Computed values

α-cristobalite SiO2(101) with 4.9 single silanols per nm², etch step (*O)3Si(CH3) + H2O(g) → (*O)2Si(CH3)(OH) + *OH (H2O breaking the Si-O back bond), 1.63 nm² cell | r2SCAN+rVV10 | ZPE correction to the reactant adsorption energy 0.1 eV
β-Si₃N₄(0001) surface with 6.0 NH₂/nm² and 6.0 NH/nm², reaction N-SiH2(NHtBu)* + H → N-SiH2* + tBuNH2 (ligand's removal by a hydrogen atom; following N-H* + SiH2(NHtBu)2 → N-SiH2(NHtBu)* + tBuNH2; the grafted Si is bonded to one NH of the surface), 1.50 nm² supercell | r2SCAN+rVV10 (remark: no other adsorption site was searched) | zero-point energy correction to the adsorption energy before reaction 0.06 eV
adsorbate-free β-Ga₂O₃(010), etch step COF2(g) → COF (on 1 Ga and 1 O) + F (on 2 Ga), with the surface's Ga-O parted (COF2 breaking its C-F bond), 1.37 nm² surface cell | r2SCAN+rVV10 (remark: the surface is metastable, as it has a lower form) | ZPE correction to the reactant adsorption energy 0.04 eV | change in zero-point energy from the separated reactants to the product 0.05 eV
OH/H-terminated Si(100)-(2×1) (one of each per dimer, all OH on the same side of the dimer row), reaction O-H* + ZrCp(NMe2)3 → O-Zr(C5H5)(NMe2)2* + HNMe2 (first ligand exchange), 1.18 nm² supercell | r2SCAN+rVV10 | zero-point energy correction to the adsorption energy before reaction 0.02 eV | ZPE correction to the reaction energy from separated reactants to separated products 0.05 eV
Ge(100)-(2×1):H, one H per surface dimer atom, reaction Ge-H* + Ti(OiPr)4 → Ge-OiPr* + TiH(OiPr)3 (ligand's swap with surface hydrogen), 1.28 nm² surface cell | r2SCAN+rVV10 | zero-point energy correction to the adsorption energy before reaction 0.01 eV | ZPE correction to the reaction energy, separated reactants → separated products -0.02 eV
MgF₂ (110), ligand transfer F* + AlCl2(CH3) → Cl* + AlFCl(CH3), which hands Cl to a top Mg atom (originally bonded to 5 F), 1.58 nm² surface cell | r2SCAN+rVV10 | zero-point correction to the adsorption energy before reaction 0.04 eV
amorphous InGaZnO₄ (bare surface), etch step F2(g) → F (on 1 O) + F (on 2 Zn) (F2 breaking its F-F bond), 1.16 nm² surface cell | r2SCAN+rVV10 (remark: one patch of a glass that a learned potential made) | ZPE correction to the reactant adsorption energy 0.02 eV
am-Al₂O₃ with 7.2 F per nm² of surface, ligand transfer F* + HCOOH → HCOO* + HF, which hands HCOO to a top Al atom (originally bonded to 2 O and 2 F), 1.11 nm² surface cell | r2SCAN+rVV10 (remark: one patch of a glass that a learned potential made; the surface is metastable, as it has a lower form) | zero-point correction to the adsorption energy before reaction 0.07 eV
hydroxylated rutile SnO₂ (110) surface with terminal and bridging OH densities of 4.7 and 4.7 nm⁻² respectively, reaction O-H* + SnEt4 → O-SnEt3* + C2H6 (first ligand exchange), 1.29 nm² surface cell | r2SCAN+rVV10 (remark: sensitive to the slab's thickness) | zero-point energy correction to the adsorption energy before reaction -0.01 eV
wurtzite-structured ZnO(101̄0) with no adsorbates, reaction Ti(OiPr)4 → Ti(OiPr)3* + OiPr* (dissociative adsorption), 1.34 nm² surface cell | r2SCAN+rVV10 | zero-point energy correction to the adsorption energy before reaction 0.00 eV | zero-point vibrational energy (ZPVE) correction to the reaction energy of the product relative to the separated reactants -0.03 eV
Si0.5Ge0.5(100)-(2×1), with one H on each dimer atom, etch step (*Ge)2(*SiH)Ge• + FNO(g) → (*Ge)2(*SiH)GeF + NO(g) (the dangling bond taking F from FNO), 1.22 nm² cell | r2SCAN+rVV10 (remark: one random arrangement of the alloy; the adsorbed state has already changed a bond) | ZPE correction to the reactant adsorption energy 0 eV
ScF₃(100) at its fivefold site, ligand transfer F* + SnCl4 → Cl* + SnFCl3, which hands Cl to a top Sc atom (originally bonded to 5 F), 1.62 nm² surface cell | r2SCAN+rVV10 | zero-point correction to the adsorption energy before reaction 0.03 eV | ZPE correction to the reaction energy (separated reactants → separated products) 0.00 eV